Computed values

Task: estimate the PET-OMat-S (machine-learned potential) result for the neutral point defect Vac$_\text{Ba}$ in BaZnGa$_{2}$Al (#119) (relative to the pure elements, supercell of 25 atoms).
Answer: formation energy E$_{f}$ 2.82 eV

Q: What does EAM (force field) give for Fe$_{4}$CoAl (#123) (remark: doubtful: it relaxed to a cell whose proportions differ from the given one's by over 8%)?
A: The lowest ω$_{opt}$(Γ) (< 0 if imaginary) is 126.0 cm-1.

Q: What does r2SCAN give for the neutral point defect S$_\text{i}$ in Pb$_{3}$Sn$_{3}$SSe$_{5}$ (#156) (36-atom host supercell)?
A: The maximum atomic displacement in the host lattice is 0.992 Å.

Task: estimate the BEEF-vdW result for a (1 0 0)-oriented surface of Ca$_{2}$Zn$_{3}$ (#71) (8.8 Å thick layer).
Answer: vacuum work function 3.29 eV

Q: What does PET-MAD-S 1.6 (machine-learned potential) give for TiTaWRu (#99)?
A: The bulk modulus K is 190 GPa.

In experiments on CrSi2 (P6222), the band gap is 0.35 eV (C40, thermal gap, resistivity and Hall effect).
Q: What does BLYP give for C40 CrSi$_{2}$?
A: The calculated widest band gap in the vicinity of the Fermi level is 0.391 eV and the calculated energy of the lowest unoccupied state relative to the highest occupied state is 0.391 eV.

Task: estimate the MACE-MPA-0 (machine-learned potential) result for Y$_{2}$Hf$_{2}$Ir$_{3}$ (#166).
Answer: bulk modulus K 92 GPa

Q: What does SevenNet-0+D3(BJ) (machine-learned potential) give for a (0 0 1)-oriented surface of NaCuF$_{3}$ (#62) (8.1 Å thick layer) (remark: doubtful: the cells may differ in a second way, such as a distortion that only some of them made, so their differences needn't come from the stated change)?
A: The surface formation energy is 0.49 J/m².

Task: estimate the r²SCAN+SOC result for the point defect Sn$_\text{Ge}$ (7-fold site) in Pt$_{3}$Ge$_{2}$ (#63) (site fraction 1/12).
Answer: density of states within about 0.4 eV of the Fermi energy 0.382 states/eV per atom

Q: What does WC give for the point defect Cd$_\text{Pd}$ in SrPdAs (#194) (site fraction 1/8)?
A: The density of states within about 0.4 eV of the Fermi energy is 0.510 states/eV per atom.

Q: What does DSH give for the point defect Si$_\text{Ge}$ (site 1 of 2) in BeCdGe$_{2}$As$_{4}$ (#82) (site fraction 1/10)?
A: The calculated widest band gap in the vicinity of the Fermi level is 1.121 eV and the calculated energy of the lowest unoccupied state relative to the highest occupied state is 1.121 eV.

Q: What does PBEsol+DMFT give for Heusler MnCo$_{2}$Sn?
A: The long-time d-shell moment in the paramagnet (maximum over sites) is 3.514 μB and the instantaneous d-shell moment (maximum over sites) is 3.670 μB.